Calculated properties

formula; symmetry; method; remark; result
AlAu5Cd; #123; DFT-PBEsol; -; electronic DOS in a window of about ±0.2 eV centered on the Fermi energy 0.306 states/eV per atom
LaRhNiZn; R3m; DFT-HSE06; -; volume per atom 19.0 Å³ per atom
Al2ZnCdLa; #119; DFT-PBEsol; -; "electronic DOS in a window of about ±0.2 eV centered on the Fermi energy 0.302 states/eV per atom; VRH shear modulus G 46.04 GPa; polycrystalline Young's modulus (Hill) 114.3 GPa; C11 124.5 GPa; C12 37.11 GPa; C13 54.47 GPa"
In2NaSbTe2; #119; DFT-HSE06; -; "calculated smallest valence-to-conduction band gap at the same k-point 0.988 eV; directional harmonic mean hole mass ⟨1/mh*⟩⁻¹ 0.323 m_0"
Ag2SbGaO4; #164; WC; doubtful: it includes the strain energy of another functional's geometry; formation energy per atom -0.87 eV atom⁻¹
Cr2WV; #225; DFT (LDA); -; wavenumber of the lowest-lying optical phonon at the Brillouin zone centre (negative if imaginary) 239.7 1/cm
Rh3P2; #115; DFT-PBEsol; -; calculated Eg 0.00 eV
KNa2VO4; I-42m; r2SCAN+D3(BJ); doubtful; directional harmonic mean hole mass ⟨1/mh*⟩⁻¹ 3.521 m_0